First-principles data

## rhombohedral Mg2 S1 Se3 Zn2 (space group R3m), in the Cd2Zn2SSe3 lattice
HISS+SOC results
calculated E_g: 2.85 eV

## monoclinic alumina (Al2O3) (space group C2/m)
AM05 results
calculated E_g: 4.67 eV
expt.: Al2O3 (α, R-3c): band gap = 8.8 eV (300 K)

## Rb3K3Hg3Te2Se (space group Imm2), at 1 GPa
HSE06 results
calculated E_g: 2.51 eV

## La2Ni2I (space group P-6m2)
SCAN results
calculated E_g: 0.00 eV